r2SCAN+rVV10 gives hexagonal wurtzite Al0.67Sc0.33N with a cation-site Ti fraction of 8.33% and an anion-site C fraction of 8.33% (unstressed single-domain crystal, disorder represented by a single Al28Sc16Ti4C4N44 quasirandom cell) a clamped-ion term e33^(0) of -0.52 C/m², a piezoelectric tensor component e33, internal-displacement contribution of 3.43 C/m² and a C33 at fixed internal atomic coordinates of 347 GPa.
LAK on r2SCAN geometries predicts that a Ga atom (bonded to 4 O; 3.28 Å from the defect) at an O vacancy holding one H (charge -1; as H on metal; the missing O was bonded to 1 In, 1 Ga and 2 Zn; nearest metals Ga at 1.9 Å, Zn at 2.4 Å, Zn at 2.5 Å, In at 2.9 Å and Ga at 3.4 Å) in amorphous InGaZnO4 (cooled at 270 K/ps) (remark: such values missed their lab check; a learned potential made the glass; it may ionize in a larger cell; metals trap two of the electrons, and in HSE06 such forms are almost never as stable as charge +1) has a C_Q(⁷¹Ga) of -9.1 MHz.
PBE0-D3(BJ)//ωB97X-D3(BJ) predicts that the gas-phase ion-pair formation e⁻ + Hf(iPr)(OMe)3 → Hf(OMe)3⁺ + iPr⁻ + e⁻ (remark: not checked against measurements) has a thermodynamic threshold (T = 0 K) of 9.19 eV.
r2SCAN+rVV10 predicts that ReO3Me adsorbed on bare Cu(111) (molecular adsorption, coverage 1.14 nm⁻²) has a sum of the net atomic Bader charges over the adsorbate of -0.83 e and a Φ(with adsorbate) − Φ(without adsorbate) of -0.23 eV.
HSE06 ΔSCF on r2SCAN geometries predicts that a missing O atom (v_O) in zircon (ZrSiO4) (charge +2, atom: O with 2 Si at 1.65 to 1.75 Å and 1 Zr at 2.33 Å, 4.2 Å from the defect) (remark: such values missed their lab check) has an O 1s BE shift vs. pristine crystal of 1.80 eV.
r2SCAN meta-GGA gives wurtzite AlN co-doped with B (12.5% of cation sites) and Y (12.5% of cation sites) (unstressed single-domain crystal, disorder represented by a single Al36B6Y6N48 quasirandom cell) (remark: not checked against measurements) a piezoelectric stress constant e33 of 1.61 C/m², a piezoelectric stress constant e31 of -0.60 C/m², a piezoelectric stress constant e15 of -0.42 C/m² and an e31,f of -1.28 C/m².
r2SCAN+rVV10 gives tetragonal (P42/nmc) ZrO2 with Ge on 3.12% of the cation sites (stress-free, one quasi-random Zr31GeO64 cell) a volume per cation of 33.48 Å³.
rev-vdW-DF2//r2SCAN+rVV10 gives the etch step (*Ge)2GeCl2 + HCl(g) → (*Ge)GeCl3 + *GeH (HCl breaking the Ge-Ge back bond; once the site has reacted with 1 Cl2) on Ge(100)-(2×1), with one Cl on each dimer atom (1.28 nm² cell) (remark: r2SCAN+rVV10 missed its lab check on barriers; a lower path may exist; includes the strain of a crowded layer) an activation energy Ea, referenced to the adsorbed state of 0.82 eV, an apparent activation barrier relative to the separated reactants of 0.68 eV, a transition-state energy relative to the final state, ETS − EFS of 1.06 eV and an overall barrier (largest rise from any state to a later one) of 0.82 eV.
rev-vdW-DF2//r2SCAN+rVV10 predicts that tetrakis(dimethylamido)hafnium adsorbed on a full inhibitor layer of bis(dimethylamino)dimethylsilane (bound by SiMe2(NMe2)2 → SiC6H17N2* + ½ H2; 1.9 per nm²), less one molecule per cell, on bare Ru(0001) (1.57 nm² cell) (remark: not checked against measurements) has a molecular ΔE_ads (negative for binding) of -1.01 eV.
PBEsol + Boltzmann transport with a constant mean free path predicts that Hf2Pd2In [P4/mbm] (r2SCAN structure) (remark: not checked against measurements) has a three-axis average of the transverse orbital MR at a field-mean free path product of 100 T nm of 1.5 %, a three-axis average of the transverse orbital MR at a field-mean free path product of 1000 T nm of 45 %, an orbital contribution to the longitudinal magnetoresistance at Bλ = 100 T nm, averaged over x, y and z of 1.4 % and an orbital contribution to the longitudinal magnetoresistance at Bλ = 1000 T nm, averaged over x, y and z of 31 %.
r2SCAN meta-GGA gives a Zn atom (bonded to 4 O; 3.87 Å from the defect) at an O vacancy holding one H (charge +1; as H on metal; the missing O was bonded to 2 Ga and 1 Zn; nearest metals Ga at 1.9 Å, Zn at 1.9 Å, Ga at 2.4 Å, Ga at 3.7 Å and Zn at 3.9 Å) in amorphous indium gallium zinc oxide with an atomic ratio of In:Ga:Zn = 1:3:2 (remark: not checked against measurements; a learned potential made the glass; without the cell's charged background, about 0.2 eV higher per unit of positive charge; with the core hole its sign may differ) an initial-state chemical shift of the Zn 1s binding energy from its mean in the defect-free film of -0.39 eV and a ΔEB(Zn 1s, initial state) with respect to the same site in the defect-free cell of 0.07 eV.
harmonic transition-state theory on rev-vdW-DF2 predicts that the reaction MoCp(NH)* → Mo(NH)* + (Cp)* on Mo/N-terminated β-Mo2N(001) (remark: this method missed its lab check on barriers; the saddle has no imaginary mode on a rigid slab; close to its periodic image, so may depend on the cell's size; a much lower path may exist; DFT didn't follow the whole path) has a log10 k_fwd (s⁻¹) at 200 °C of -5.1, a log10 k_fwd (s⁻¹) at 300 °C of -2.1 and a log10 k_fwd (s⁻¹) at 400 °C of 0.1.
transition-state theory on HSE06-D3(BJ)//r2SCAN+rVV10 predicts that the reaction O-[C3H9Si]* + HfCpCl3 → O-Hf(C5H5)Cl2* + [C3H9Si]Cl (HfCpCl3 = trichloro(cyclopentadienyl)hafnium) at a full inhibitor layer of (dimethylamino)trimethylsilane (bound by SiMe3(NMe2) + H* → SiC3H9* + C2H7N; 2.5 per nm²), less one molecule per cell, on a-HfO2 (6.7 OH/nm²) (A = 1.19 nm², P = 10 Pa) (remark: not checked against measurements; one patch of a glass that a learned potential made; with estimated vibrations) has a log10(net TOF / s⁻¹) at 150 °C, without competing reactions of -15.4, a log10(net TOF / s⁻¹) at 250 °C, without competing reactions of -11.0 and a log10(net TOF / s⁻¹) at 350 °C, without competing reactions of -9.7.
RPBE predicts that Cl at a Sc site of the [1-10] Σ3 (112) symmetric tilt grain boundary in ordered L1_2 Al3Sc (A = 1.64 nm² per solute) (remark: not checked against measurements; the cut leaves faces that lie above the crystal's plain ones) has a Rice-Wang ΔW_sep per solute, most favorable free-surface site on either side of the fracture (< 0 embrittling) of -2.58 eV.
transition-state theory on ωB97M-V//r2SCAN+rVV10 gives H2 adsorbed on β-Si3N4(0001) with 6.0 OH and 6.0 NH per nm², carrying the product of O-H* + MoO2(acac)2 → O-MoO2(acac)* + Hacac (A = 1.50 nm², P = 10 Pa) (remark: not checked against measurements; the slab has a lower form) a log10 of the equilibrium fractional coverage by the intact molecule at 250 °C, ignoring reactions of -7.4.
r2SCAN meta-GGA predicts that Ge on Si's site next to N on Si's site in diamond cubic Si [Fd-3m] (charge 0, C3v symmetry, local vibrational mode: the only one, 2-fold degenerate) has a mode kinetic energy fraction on the defect N of 0.78, a kinetic energy fraction of the mode localised on the largest contributor of the 3 Si neighbours at 1.85 Å from the defect N of 0.07, a 2nd largest fractional contribution to the mode kinetic energy among the 3 Si neighbours 1.85 Å away from the N of the defect of 0.07 and a fraction of the mode's kinetic energy on a Si atom 1.85 Å from the defect's N atom (3rd largest fraction among 3 such atoms) of 0.07.
HSE06-D3(BJ)//r2SCAN+rVV10 gives the etch step *Al + *OH + HF(g) + H2O(g) → *Al-F + H2O(g) + H2O(g) (HF turning OH into H2O, with H2O as the proton's relay) on a-Al2O3 with 7.2 OH/nm² (1.11 nm² supercell) (remark: not checked against measurements; a better way to the gas may need less; a lower path may exist; one patch of a glass that a learned potential made; the surface is metastable, as it has a lower form) a largest cumulative energy rise from any state to a later one on the reaction and desorption pathway of 1.02 eV.
RPBE//rev-vdW-DF2 gives CH3OH* → CH3* + OH* on Al-terminated Al3Ta(110) (remark: a structure isn't fully relaxed; the program warned about an electronic state) a barrier height from the adsorbed reactant to the transition state of 0.95 eV and an apparent activation energy relative to the gas-phase reactant of 0.66 eV.
B2GP-PLYP-D3(BJ)//ωB97X-D3(BJ) predicts that the gas-phase dissociative ionization e⁻ + MgH(OiPr) → Mg(OiPr) + H⁺ + 2 e⁻ (remark: not checked against measurements) has a thermodynamic threshold (T = 0 K) of 16.42 eV.
r2SCAN ΔSCF on r2SCAN+rVV10 geometries gives an O atom (in C2H4O; bonded to C, and to Si of the surface) of reacted MeCHO (turned into C2H6NO (with NH2 from the slab, on Si)) on amorphous Si2N2O with 1.7 NH2, 3.4 OH and 3.4 NH per nm² (coverage = 0.85/nm2) (remark: its lab check passed, but had no case like this; one small patch, and a learned potential made the glass; the surface is metastable, as it has a lower form; other products may be lower) an O 1s BE (vs. E_vac of the adsorbate-free surface, one-point calibration to experiment) of 537.21 eV, a ΔBE(O 1s) vs. the substrate peak of 0.85 eV, an initial-state contribution to the O 1s core-level shift relative to the substrate peak of 0.54 eV and a final-state contribution to the O 1s core-level shift relative to the substrate peak of 0.31 eV.
HSE06 hybrid DFT gives oxygen vacancy near the a-SiO2/a-InGaZnO4 interface (model 2) (d = 0.4 Å from interface 1 into a-SiO2, first shell 2 In / 1 Si) (remark: one site in one model; includes a wider rearrangement of the stack; this method missed its lab check) an effective U for charge state +1 of -0.33 eV.
r2SCAN-D4//ωB97X-D3(BJ) predicts that the gas-phase dissociation n-C4F9 → n-C3F7 + CF2 (parent molecule: nonafluorobutyl radical) (remark: not checked against measurements) has a dissociation energy at 0 K of 2.36 eV.
PBEsol on r2SCAN+rVV10 geometries predicts that I41/amd TiO2 (anatase) as a freestanding (110) slab 13 cation layers thick (clean surface) (remark: not checked against measurements; these methods wrongly put other TiO2 phases below rutile) has an E − E_bulk(rutile, P42/mnm) of 230.3 meV per cation and an E_rel of the parent bulk (ref. bulk rutile, P42/mnm) of -63.4 meV per cation.
r2SCAN on r2SCAN+rVV10 geometries predicts that the reaction Si-H + H2O → Si-OH + H2 of one molecule with one Si-H bond in SiN:H (Si-rich, amorphous, H content 13 at.%, model Si52N56H16) (mean from a sample of 3 typical bonds) (remark: the same calculation in r2SCAN+rVV10 missed its lab check on reaction energies; the glass is a bond-switching model) has a reaction energy (relative to the gas-phase molecule and pristine glass, by-product in the gas phase, negative if exothermic) of -0.98 eV.
PBEsol + non-self-consistent spin-orbit coupling on rescaled r2SCAN geometries gives Rh [Fm-3m] (remark: not checked against measurements) a bulk Sharvin conductance per unit area in the [011] direction at 300 K of 2.28 ×10¹⁵ S/m².
CCSD(T)//ωB97X-D3(BJ) predicts that the gas-phase dissociative electron attachment e⁻ + AsO2H → AsO2 + H⁻ (remark: not checked against measurements) has a thermodynamic threshold (T = 0 K) of 1.82 eV.
LAK on r2SCAN geometries predicts that SiGe (F-43m) with Sn on 3.7% of the Si sites (8.7×10²⁰ cm⁻³) (ordered alloy, periodic array of neutral dopants, at the undoped r2SCAN lattice, no spin-orbit coupling) (remark: not checked against measurements) has an energy separation of the L valley from the lowest conduction band minimum in the undoped crystal of 0.451 eV and a Δ(EL − Ec) of the L conduction valley on doping of 0.010 eV.
optB88-vdW//rev-vdW-DF2 predicts that Me-amd adsorbed on Al/Ni-terminated NiAl(110) precovered with 12.8 Al per nm² (0.94 nm² cell, Me-amd: N,N'-dimethylacetamidinate) (remark: the same calculation in rev-vdW-DF2 missed its lab check on clean surfaces) has a ΔEf (vs. CH4(g), NH3(g), H2(g)) of 2.70 eV and a shift in adsorption energy vs. the clean surface (positive if weaker) of -0.27 eV.
RPBE ΔSCF on r2SCAN+rVV10 geometries predicts that a surface Mo atom (bonded to O and 10 Mo, and to N of the adsorbate; 1.1 Å below the adsorbate-free surface's top heavy atom) beside the adsorbed product of the step NH3 → NH2* + H* (NH3 dissociates at a bond to H) on Mo(110), with half a layer of O in threefold hollows (2×1) (coverage 0.89 per nm²) (remark: the product may have lower forms) has a Mo 3d5/2 core-electron binding energy (CEBE) from EF on a scale anchored to one measured line of 228.10 eV and a ΔBE(Mo 3d5/2) vs. the substrate peak of 0.21 eV.
PBE0-D3(BJ)//ωB97X-D3(BJ) gives the electron-induced loss of a singly charged chlorine cation from gas-phase InFCl2 leaving neutral InFCl and 2 free electrons (remark: not checked against measurements) a thermodynamic threshold (T = 0 K) of 16.53 eV.
transition-state theory on HSE06//r2SCAN+rVV10 with r2SCAN+rVV10's prefactor predicts that a single Ag adatom on bare AlN(10-10) (remark: the same calculation in r2SCAN+rVV10 missed its lab check on barriers) has an adatom hop rate per path along the second-easiest diffusion direction at 25 °C of 160 s⁻¹, an adatom hop rate per path along the second-easiest diffusion direction at 100 °C of 19000 s⁻¹, an adatom hop rate per path along the second-easiest diffusion direction at 250 °C of 4.6e+06 s⁻¹ and an adatom hop rate per path along the second-easiest diffusion direction at 400 °C of 9.4e+07 s⁻¹.
HSE06 hybrid DFT predicts that the peroxide state of self-trapped holes (charge +2) in amorphous In-Zn oxide with cation ratio In:Zn = 5:1 (within a few Å of a VBM O site (initial bond lengths: O–Zn 1.87 and 1.88 Å, O–In 2.07 Å), EF = E_CBM, vs. pristine film) (remark: a learned potential made the glass; not checked against measurements, and a related check on crystals missed; one site in one model) has a defect formation energy, q = +2 of 2.21 eV.